Simulation summary

H4NF-I, strained +6.75% in shear between [1-100] and [0001] by DFT-PBE => energy difference ΔE with respect to the unstrained lattice 0.762 meV per atom, shear component of the stress tensor 0.341 GPa
Ba2SrTi3O9 (Amm2), -2.25% uniaxial strain along [100] by MACE-MPA-0 (machine-learned potential) => energy difference ΔE with respect to the unstrained lattice 3.959 meV per atom, uniaxial stress (+ tensile, − compressive) -4.220 GPa
tetragonal TiNbPb2O6 (P4/mmm, #123), +3.6% (110) biaxial strain by MS2 => energy difference ΔE with respect to the unstrained lattice 26.46 meV per atom, avg. in-plane stress (+ = tension) 9.457 GPa
rhombohedral CuBa2O2Cl (R-3m, #166), (0001) biaxial strain, ε∥ = +2%, ε⊥ = 0 by DFT-PBEsol => energy difference ΔE with respect to the unstrained lattice 6.177 meV per atom, avg. in-plane stress (+ = tension) 2.143 GPa
trigonal ordered Mg2Ge0.5Si0.5O4 (P3m1, #156), (0001) biaxial strain, ε∥ = +3%, ε⊥ = 0 by MACE-MPA-0 (machine-learned potential) => energy difference ΔE with respect to the unstrained lattice 13.02 meV per atom, avg. in-plane stress (+ = tension) 5.861 GPa
trigonal Zn2MgO3 (P3m1, #156), +1.5% (0001) biaxial strain by rigid-ion Morse (force field) => energy difference ΔE with respect to the unstrained lattice 2.399 meV per atom, avg. in-plane stress (+ = tension) 2.053 GPa
tetragonal SiO2 (I-4, #82), +1.5% (110) biaxial strain by non-SCC DFTB (tight binding) (remark: doubtful) => energy difference ΔE with respect to the unstrained lattice 1.412 meV per atom, avg. in-plane stress (+ = tension) 1.004 GPa
tetragonal Sn3CuO4 (P4mm, #99), +1.5% (100) biaxial strain by DFT (LDA) (remark: doubtful) => energy difference ΔE with respect to the unstrained lattice 1.697 meV per atom
TiO2-II (Pbcn, #60), uniaxially strained by -1.5% along [001] by DFT-r2SCAN => energy difference ΔE with respect to the unstrained lattice 2.033 meV per atom, uniaxial stress (+ tensile, − compressive) -4.220 GPa
orthorhombic Ge5Si (Imm2, #44), +1.5% (001) biaxial strain by Tersoff (force field) => energy difference ΔE with respect to the unstrained lattice 4.667 meV per atom, avg. in-plane stress (+ = tension) 2.204 GPa
orthorhombic Pt3PdSi4 (Amm2, #38), under uniaxial strain of +2% in the [010] direction, other dimensions fixed by DFT-PBEsol => energy difference ΔE with respect to the unstrained lattice 4.146 meV per atom, uniaxial stress (+ tensile, − compressive) 4.502 GPa
cubic TlScCs2Cl6 (Fm-3m, #225), -0.8% (001) biaxial strain by MACE-MPA-0 (machine-learned potential) => energy difference ΔE with respect to the unstrained lattice 0.695 meV per atom, avg. in-plane stress (+ = tension) -0.402 GPa
monoclinic SnGe5 (C2/m, #12), +0.5% (001) biaxial strain by DFT-PBE => energy difference ΔE with respect to the unstrained lattice 0.349 meV per atom, avg. in-plane stress (+ = tension) 0.532 GPa
zinc-blende InN, -3% (001) biaxial strain by DFT-r2SCAN => energy difference ΔE with respect to the unstrained lattice 13.46 meV per atom, avg. in-plane stress (+ = tension) -4.635 GPa
wurtzite GaN (P63mc), +3% biaxial strain in the (11-20) plane, other dimensions held by Tersoff (force field) => energy difference ΔE with respect to the unstrained lattice 28.87 meV per atom, avg. in-plane stress (+ = tension) 12.70 GPa
tetragonal ordered Mg2Si0.5Ge0.5 (P4/mmm, #123), uniaxially strained by -1.5% along [100] by PET-MAD-S 1.6+D3(BJ) (machine-learned potential) => energy difference ΔE with respect to the unstrained lattice 1.801 meV per atom, uniaxial stress (+ tensile, − compressive) -1.815 GPa